DFT results

Q: What does r2SCAN give for a (11-21)-oriented surface of Lu5Si3C (P63/mcm)?
A: The surface energy per unit area is 1.43 J/m².

Task: estimate the r2SCAN result for the (211) surface of Mn5Co3 (Im-3m).
Answer: surface energy per unit area 2.43 J/m²

Task: estimate the r2SCAN result for a (100)-oriented surface of GaZnBaF7 (P21/c).
Answer: surface energy per unit area 0.53 J/m²

Task: estimate the r2SCAN result for a (100)-oriented surface of AuGe32Si31 (P-43m).
Answer: surface energy per unit area 1.27 J/m²

Task: estimate the r2SCAN+rVV10 result for a (111)-oriented surface of Pb3GeTe4 (P4/mmm) (remark: perhaps lowered by a distortion).
Answer: surface energy per unit area 0.31 J/m²

Q: What does r2SCAN give for a (001)-oriented surface of Ga3CuZr2 (Cm)?
A: The surface energy per unit area is 1.65 J/m².

Q: What does r2SCAN give for the (221) surface of Pr2ScSi2 (P4/mbm)?
A: The surface energy per unit area is 1.26 J/m².

Q: What does r2SCAN give for the (112) surface of Ba3TiO5 (I4/mcm)?
A: The surface energy per unit area is 0.75 J/m².